[r2SCAN's bands fitted to HSE06's (with spin-orbit coupling)] hexagonal ZnTe in P63mc: Eg used (HSE06+SOC) = 1.87 eV
[G0W0 from r2SCAN] ZnSc2S in Cmcm: G0W0 electron lifetime at 2 eV = 2.95 fs, hot-electron inelastic mean free path at 2 eV calculated with G0W0 = 0.7 nm, hot-electron inelastic mean free path at 5 eV calculated with G0W0 = 0.3 nm, G0W0 quasiparticle lifetime of holes 2 eV below the Fermi level = 2.0 fs, G0W0 hole inelastic mean free path at 2 eV = 1.0 nm
[r2SCAN with independent particles and HSE06's gap] PbRbIO6 in P312: Vd = 23.7, variation of the optical absorption onset with polarisation = 0.02 eV, ion-clamped dielectric constant within the independent-particle approximation (IPA) = 3.19, theoretical maximum solar cell efficiency for a film 500 nm thick = 0.6 %, optical absorption coefficient α at 589 nm = 0.00 per μm
[MS2] η6-Sn4Cu5: magnetization M = 0.00 μB/atom